transition-state theory on rev-vdW-DF2//r2SCAN+rVV10 predicts that the reaction HfCl4 → HfCl3* + Cl* at a full inhibitor layer of aniline (bound by aniline → C6H6N* + ½ H2; 4.5 per nm²), less one molecule per cell, on clean TiN(100) (1.78 nm² cell, gas at 10 Pa) (remark: not checked against measurements; from a constrained structure, not a true saddle; the top may be a constrained point on the way into the layer; with estimated vibrations) has a log10 of the reverse rate constant in s⁻¹ (250 °C) of -10.0 and a log10 of the reaction probability per collision (250 °C) of -5.3.
transition-state theory on r2SCAN+rVV10 gives the reaction C4H11Si* → C4H9* + H2Si* at a full inhibitor layer of butylsilane (bound by SiH3(nBu) → SiC4H11* + ½ H2; 4.7 per nm²) on bare W(110) (1.48 nm² cell) (remark: this method missed its lab check on layers' densities and losses; a higher saddle may lie on the way; the products may lie far above their lowest places; with estimated vibrations) a log10 of the reverse rate constant in s⁻¹ (250 °C) of 9.0.
transition-state theory on r2SCAN+rVV10 predicts that the reaction C4H9S* → C4H9* + S* at a full inhibitor layer of butanethiol (bound by BuSH → C4H9S* + ½ H2; 5.9 per nm²) on bare Cu(100) slab (1.01 nm² cell) (remark: this method missed its lab check on layers' densities and losses; the products may lie far above their lowest places; with estimated vibrations) has a log10 of the reverse rate constant in s⁻¹ (250 °C) of 8.3.
transition-state theory on rev-vdW-DF2//r2SCAN+rVV10 predicts that the reaction HfCl4 → HfCl3* + Cl* at a full inhibitor layer of acetone (bound by acetone → C3H5O* + ½ H2; 4.4 per nm²), less one molecule per cell, on bare Ru(0001) slab (1.57 nm² cell, gas at 10 Pa) (remark: not checked against measurements; from a constrained structure, not a true saddle; the inhibitors move aside, over an unknown barrier; with estimated vibrations) has a log10 of the reverse rate constant in s⁻¹ (250 °C) of 11.1 and a log10 of the forward rate per site in s⁻¹, ignoring the reverse reaction (250 °C) of 4.1.
transition-state theory on rev-vdW-DF2//r2SCAN+rVV10 gives the reaction O-H* + MoO2(acac)2 → O-MoO2(acac)* + Hacac (MoO2(acac)2 = bis(acetylacetonato)dioxomolybdenum) on hydroxylated monoclinic ZrO2(-111) facet bearing 4.5 bridging OH groups per square nanometer (1.33 nm² cell, gas at 10 Pa) (remark: this method missed its lab check on sticking probabilities; with estimated vibrations) a log10 of the reverse rate constant in s⁻¹ (250 °C) of -2.1 and a log10 of the reaction probability per collision (250 °C) of -0.1.
transition-state theory on r2SCAN+rVV10 predicts that the reaction C2H5S* → C2H5* + S* at a full inhibitor layer of diethyl sulfide (bound by Et2S → C2H5S* + C2H5*; 2.6 per nm²) on bare Mo(110) slab (1.54 nm² cell) (remark: this method missed its lab check on layers' densities and losses; other bonds change too; the products may lie far above their lowest places; the reference surface relaxed to a lower form; with estimated vibrations) has a log10 of the reverse rate constant in s⁻¹ (250 °C) of 2.7.
transition-state theory on rev-vdW-DF2//r2SCAN+rVV10 predicts that the reaction O-H* + MoO2(acac)2 → O-MoO2(acac)* + Hacac (MoO2(acac)2 = bis(acetylacetonato)dioxomolybdenum) at a full inhibitor layer of acetic acid (bound by AcOH + OH* → C2H3O2* + H2O; 5.4 per nm²) on amorphous Al2O3 surface with an OH density of 7.2 nm⁻² (1.11 nm² cell, gas at 10 Pa) (remark: not checked against measurements; one patch of a glass that a learned potential made; the inhibitors move aside, over an unknown barrier; the reference layer relaxed to a lower form; the slab has a lower form; with estimated vibrations) has a log10 of the reverse rate constant in s⁻¹ (250 °C) of 3.3 and a log10 of the reaction probability per collision (250 °C) of -28.1.
transition-state theory on optB88-vdW//r2SCAN+rVV10 gives the reaction O-H* + Si(nPr)Cl3 → O-Si(nPr)Cl2* + HCl (Si(nPr)Cl3 = trichloro(propyl)silane) on amorphous HfO2 surface with an OH density of 6.7 nm⁻² (1.19 nm² cell, gas at 10 Pa) (remark: r2SCAN+rVV10 missed its lab check on sticking probabilities; a higher saddle may lie on the way; one patch of a glass that a learned potential made; other bonds change too; the saddle may be that of another motion) a log10 of the reverse rate constant in s⁻¹ (250 °C) of 4.6 and a log10 of the reaction probability per collision (250 °C) of -1.2.